Simulation summary

Task: estimate the HSE06 result for FrCsIn2S4 in C2 (remark: doubtful: it includes the strain energy of another functional's geometry).
Answer: energy of mixing ΔE_mix (reference states: FrInS2 and CsInS2, both in space group C2/c) 1.003 meV atom⁻¹